DFT results

* orthorhombic TiIBr2 (No. 38): r2SCAN+U+rVV10 electron effective mass m_e* along the a direction 3.3 m_e, electron effective mass along the c axis 12 m_e, m_e* along b 28 m_e
* triclinic C32H26CuN8O10 (No. 2): r2SCAN+rVV10 m_e* at 2° from b 45 m_e
* C3H5N7O7 (Pc): r2SCAN+rVV10 electron effective mass m* along a direction tilted 10° from the reciprocal axis a* 7.3 m_e, electron effective mass m_e* at 10° from c 29 m_e
* orthorhombic Gd3OsO7 (No. 38): r2SCAN electron effective mass m_e* along the a direction 0.52 m_e, m_e* along b 2.1 m_e, electron effective mass along the c axis 3.2 m_e